Computed values

compound, space group, functional, DOS within ~0.2 eV of E_F [states/eV per atom]
CaCu2O3, Cmmm, DFT (PBEsol), 0.332